dehydrated a-SiO2 (strained, exposed Si sites, 1.4 free OH nm⁻²), intact adsorbed benzotriazole, coverage 0.69 per nm²
functional: r2SCAN on r2SCAN+rVV10 geometries
remark: one small patch, and a learned potential made the glass; the surface is metastable, as it has a lower form
shift of the vacuum level by the adsorbate (relative to the adsorbate-free surface): -1.68 eV

hydroxyl-terminated α-Al2O3(0001) at a bridging OH coverage of 15.3 nm⁻², adsorbed product of the step (O)2AlMe* + H2O → (O)2Al(OH)* + CH4 (earlier: AlMe3 monomer binds at O-H and loses Me as CH4, then the grafted group loses Me as CH4 to another O-H), coverage 0.73 per nm²
functional: r2SCAN on r2SCAN+rVV10 geometries
remark: the product may have lower forms
shift of the vacuum level by the adsorbate (relative to the adsorbate-free surface): 0.42 eV